DFT results

r²SCAN predicts that MoCu (P4/mmm) has a DOS within ~0.2 eV of EF of 0.672 states/eV per atom and a mean Fermi velocity ⟨vF⟩ of 5.949 10⁵ m/s.
PBEsol gives Ni3Si (trinickel silicide) (Pm-3m, No. 221) (remark: doubtful) a DOS within ~0.2 eV of EF of 0.457 states/eV per atom.
LDA predicts that beta-Sn (I41/amd) (+3% biaxial strain in the (001) plane) has a DOS within ~0.2 eV of EF of 0.503 states/eV per atom and a mean Fermi velocity ⟨vF⟩ of 12.55 10⁵ m/s.
In experiments on Re (P63/mmc), the shear modulus is 178 GPa (hexagonal), the Young's modulus is 460 GPa (hcp, 293 K, in tension), the C11 is 612.5 GPa (single crystal, 298 K) and the C12 is 275.3 GPa (hexagonal, single crystal, 298 K). PBEsol predicts that hcp Re (P63/mmc) has a DOS within ~0.2 eV of EF of 0.846 states/eV per atom, a mean Fermi velocity ⟨vF⟩ of 5.508 10⁵ m/s, a Voigt–Reuss–Hill shear modulus of 184.6 GPa, a Hill-averaged Young's modulus of 480.3 GPa, an elastic stiffness coefficient c11 of 657.3 GPa and an elastic stiffness coefficient c12 of 305.6 GPa.